crystal; space group; system; theory; result; experimental value
AlLa2SrC; P4/mmm; on the lattice of SrLa2AlO; r2SCAN; "density of states within about 0.2 eV of the Fermi level 0.971 states/eV per atom; Drude plasma energy (mean over directions) 3.556 eV; Drude plasma energy (in the basal plane) 3.676 eV; Drude plasma energy (along c) 3.304 eV; resistivity times mean free path, ρλ (mean over directions) 15.34 10⁻¹⁶ Ω m²; resistivity times mean free path, ρλ (in the basal plane) 14.65 10⁻¹⁶ Ω m²"; -
Al2AgBaSi; Imm2; -; WC; density of states within about 0.2 eV of the Fermi level 0.264 states/eV per atom; -
Sc3Mn2Zn; P4/mmm; -; PBEsol; "density of states within about 0.2 eV of the Fermi level 1.226 states/eV per atom; spin polarisation near the Fermi level -65.41 %; shear modulus (Hill average) 37.97 GPa; Young's modulus (Hill average) 99.03 GPa; elastic constant C11 124.5 GPa; elastic constant C12 63.90 GPa"; -
PtAl2BaSi; I4mm; on the lattice of BaMg2PtSi; HSE06; density of states within about 0.2 eV of the Fermi level 0.388 states/eV per atom; -
PdPtSi2; Pmn21; on the lattice of CoPtSi2; LAK; density of states within about 0.2 eV of the Fermi level 0.238 states/eV per atom; -
TaAl3 (tantalum trialuminide); Pm-3m; -; OFR2; "density of states within about 0.2 eV of the Fermi level 0.515 states/eV per atom; mean Fermi velocity 6.107 10⁵ m/s"; -
NiPt2Si6; P-3m1; -; LDA; density of states within about 0.2 eV of the Fermi level 0.292 states/eV per atom; -
Sc2GeSb; R-3m; on the lattice of Sc2SnSb; OFR2; "density of states within about 0.2 eV of the Fermi level 0.563 states/eV per atom; mean Fermi velocity 4.934 10⁵ m/s"; -
SnZrTiHf; P4mm; on the lattice of HfTiNbSn; r2SCAN+SOC; "density of states within about 0.2 eV of the Fermi level 1.185 states/eV per atom; mean Fermi velocity 2.628 10⁵ m/s"; -
PdCaTe; P-6m2; -; r2SCAN; "density of states within about 0.2 eV of the Fermi level 0.188 states/eV per atom; mean Fermi velocity 3.833 10⁵ m/s; Drude plasma energy (mean over directions) 1.824 eV; Drude plasma energy (in the basal plane) 1.921 eV; Drude plasma energy (along c) 1.614 eV; resistivity times mean free path, ρλ (mean over directions) 69.32 10⁻¹⁶ Ω m²"; -
Zr4CN; I-4m2; on the lattice of Ti4CN; OFR2; density of states within about 0.2 eV of the Fermi level 0.428 states/eV per atom; -
HfTiSi; P4/nmm; -; r2SCAN; density of states within about 0.2 eV of the Fermi level 0.794 states/eV per atom; -
CuPt2W; P4/mmm; +0.75% biaxial strain in the (100) plane; HSE06; "density of states within about 0.2 eV of the Fermi level 0.296 states/eV per atom; mean Fermi velocity 7.644 10⁵ m/s; energy relative to the unstrained cell 2.401 meV/atom; mean in-plane stress, positive in tension 3.517 GPa"; -
ordered Nb0.25Ta0.75; P42/mmc; -; vdW-DF3-opt2; density of states within about 0.2 eV of the Fermi level 1.105 states/eV per atom; -
TaWSe3Te; P3m1; -; rVV10; density of states within about 0.2 eV of the Fermi level 0.564 states/eV per atom; -
Zn2CuPd3; P4/mmm; -; HSE06; density of states within about 0.2 eV of the Fermi level 0.229 states/eV per atom; -
CaAgSiGe2; I4mm; -; r2SCAN; "density of states within about 0.2 eV of the Fermi level 0.222 states/eV per atom; Drude plasma energy (mean over directions) 5.530 eV; Drude plasma energy (in the basal plane) 6.603 eV; Drude plasma energy (along c) 2.135 eV; resistivity times mean free path, ρλ (mean over directions) 18.72 10⁻¹⁶ Ω m²; resistivity times mean free path, ρλ (in the basal plane) 13.60 10⁻¹⁶ Ω m²"; -
ZnTiSc2N; P4/mmm; -; N12; density of states within about 0.2 eV of the Fermi level 0.504 states/eV per atom; -
HfVSe4; P2/m; -; rVV10; "density of states within about 0.2 eV of the Fermi level 0.492 states/eV per atom; spin polarisation near the Fermi level 74.46 %; shear modulus (Hill average) 22.55 GPa; Young's modulus (Hill average) 56.72 GPa; largest spin moment on one atom 1.286 μB; Poisson's ratio (Hill average) 0.258"; -
ZnV4C2Sb; P-6m2; -; HSE06; density of states within about 0.2 eV of the Fermi level 0.594 states/eV per atom; -
MoN (molybdenum mononitride); P63/mmc; -2.4% biaxial strain in the (11-20) plane; MS-PBEl; "density of states within about 0.2 eV of the Fermi level 0.357 states/eV per atom; energy relative to the unstrained cell 29.71 meV/atom; mean in-plane stress, positive in tension -19.62 GPa"; -
NiCoLaB2; I-4m2; -; HSE06; "density of states within about 0.2 eV of the Fermi level 0.275 states/eV per atom; shear modulus (Hill average) 93.53 GPa; Young's modulus (Hill average) 230.6 GPa; elastic constant C11 298.8 GPa; elastic constant C12 88.90 GPa; elastic constant C13 82.93 GPa"; -
anti-CdI2-type tantalum hemicarbide; -; -; r2SCAN; "density of states within about 0.2 eV of the Fermi level 0.224 states/eV per atom; mean Fermi velocity 5.017 10⁵ m/s"; -
AlAg2Ca2; Immm; -; PBEsol+U; density of states within about 0.2 eV of the Fermi level 0.468 states/eV per atom; -
La2P; Pnnm; -; BLYP; density of states within about 0.2 eV of the Fermi level 1.409 states/eV per atom; -
Pt2PdSb2; R-3m; -; HISS; density of states within about 0.2 eV of the Fermi level 0.306 states/eV per atom; -
Pd2Cu2Zn; I4/mmm; -; PBEsol; "density of states within about 0.2 eV of the Fermi level 0.249 states/eV per atom; shear modulus (Hill average) 58.33 GPa; Young's modulus (Hill average) 157.5 GPa; elastic constant C11 225.5 GPa; elastic constant C12 139.7 GPa; elastic constant C13 162.0 GPa"; -
Al6AgCa; P4/mmm; -; r2SCAN+SOC; density of states within about 0.2 eV of the Fermi level 0.177 states/eV per atom; -
Bi2Zr3; R-3m; on the lattice of Ti3Bi2; r2SCAN; density of states within about 0.2 eV of the Fermi level 0.447 states/eV per atom; -
Ga2BaH2; P-3m1; -; HSE06; density of states within about 0.2 eV of the Fermi level 0.029 states/eV per atom; -
GaPt2Ca2; Immm; on the lattice of Ca2Pt2Sn; WC; density of states within about 0.2 eV of the Fermi level 0.450 states/eV per atom; -
FeTiO3; Amm2; -; optB88-vdW; "density of states within about 0.2 eV of the Fermi level 0.340 states/eV per atom; spin polarisation near the Fermi level -88.26 %; largest spin moment on one atom 3.503 μB"; FeTiO3 (ilmenite, R-3): ordered moment 4 μB (for Fe)